FeCo4Ni8 (I4/m), double counting: fixed, bands: r2scan, kelvin: 600 by r2SCAN+DMFT at 600 K with a fixed double counting → sensitivity of the electrical resistivity to a factor-of-ten decrease in the assumed scattering rate 15 %, thermoelectric power factor S²σ of the paramagnetic phase at 600 K from DMFT 2.8 μW/(cm K²), κ_e(600 K) from paramagnetic DMFT 27.8 W m⁻¹ K⁻¹
Mg2CdTeSe2 (No. 36) by a fit to the RPA's screening (on r2SCAN's bands) → inverse screening length 1.14 Å⁻¹
Ag2ZrF7 (No. 15) by PBE0 → computed E_g^dir 1.43 eV, computed band gap including spin-orbit coupling 1.42 eV, density 4.96 g cm⁻³, formation energy with respect to competing phases 50 meV/atom
PbMn2O6 (P-31m) by DFT-r2SCAN → cell volume per atom 11 A^3/atom
La2Co2Br (P-6m2), (0001) surface by DFT-r2SCAN → surface energy per unit area 0.4 J/m^2
HoMn2PN (Cmcm) by DFT-r2SCAN (remark: 4f moments left out) → maximum atomic magnetic moment μ_max 2.72 μ_B, saturation magnetisation μ_0M_s 0.00 T, absolute spin polarisation at the Fermi level 0.00 %, energy advantage of parallel spin alignment over the best alternative arrangement -181 meV per magnetic atom
CaB2C6 (Fmm2) by DD-RSH-CAM → computed DD-RSH-CAM minimum direct gap minus fundamental gap 0.00 eV
CaCuSb(10-12) (No. 194) by DFT-r2SCAN → electron work function 3.5 eV
SrGa5 (No. 191) by DFT-r2SCAN → magnetic moment 0.0 μB per atom
MgZrO3 (No. 161) by Boltzmann equation in the hybrid HSE06 → off-diagonal share of the phonon thermal conductivity at 300 K calculated with HSE06 3.72 %, κ_L,max/κ_L,min at 300 K (HSE06, BTE) 1.12, smallest eigenvalue of κ_lat (HSE06, phonon BTE, T = 300 K) 9.89 W m⁻¹ K⁻¹, mean fractional phonon linewidth ⟨Γ/ω⟩ at T = 300 K from HSE06 1.6 %, average κ_L at 300 K (HSE06, BTE) 10.30 W m⁻¹ K⁻¹
Dy3AlS6 (No. 36) by DFT-r2SCAN (remark: 4f moments left out) → magnetic moment 0.0 μB per atom
Mg4Te3Se (P-4m2) by DFT-HSE06 → cell volume per atom 32 A^3/atom